Calculated properties

| formula | space group | system | theory | result |
|---|---|---|---|---|
| Ca3SiSe | Imma | -2% biaxial strain in the (001) plane | HSE06@PBE | theoretical smallest direct gap 0.908 eV |
| tantalum vanadium oxide TaVO5 | No. 25 | applied [010]–[001] shear of +4.5% | GLLB-SC | theoretical band gap 2.19 eV |
| HfZrSe4 | I-4m2 | - | GGA-PBE | density 5.982 g/cm³; mean distance to the nearest neighbour 2.661 Å; lattice constant a 5.331 Å; lattice constant c 11.44 Å; mean distance from the Se site to its 3 nearest neighbours 2.670 Å |
| PZT 50/50 | No. 123 | - | GGA-PBEsol | elastic constant C33 315.6 GPa; elastic constant C44 78.35 GPa |